compound; space group; case; functional; result
SnGe5; P3m1; at 6 GPa; r2SCAN; lowest ω_opt(Γ) (< 0 if imaginary) 43.85 cm^-1
W3Ti; #223; -; LDA (VWN); computed Eg 0.0 eV
AlInTe2; Cm; -; HSE06; computed Eg 0.0 eV
Au2SbTe; #8; -; PET-OMAD-S (machine-learned potential); mean atomic volume 23 A^3/atom
Rb3WO3F3; #146; -; PET-MAD-S 1.6 (machine-learned potential); lowest ω_opt(Γ) (< 0 if imaginary) 49.92 cm^-1
Cd3AsClI2; #6; -; HSE12s; bulk modulus 21 GPa
Ti2W; #139; biaxially strained by +1.5% in the (001) plane; r²SCAN+SOC; mean atomic volume 17 A^3/atom
KAgO2; #15; -; r2SCAN; "minimum distance from K to its nearest neighbors 2.697 angstrom; first-shell K bond distance (max.) 2.930 angstrom"